DFT results

Compound; Symmetry; Case; Theory; Remark; Highest zone-center phonon frequency [cm⁻¹]
orthorhombic GeSnO₃; Amm2; under 2.5 GPa pressure; DFT-PBE; without LO-TO splitting; 693
tetragonal InAuO; P4/mmm; -; WC; "doubtful: it relaxed to a cell whose proportions differ from the given one's by over 8%; without LO-TO splitting"; 304
rhombohedral PbSnP₂; R3m; +4.5% biaxial strain in (0001), no Poisson relaxation; PBE+D3(BJ); without LO-TO splitting; 351
cubic MoMn₂Si; Fm3̄m; -; DFT-PBEsol; without LO-TO splitting; 338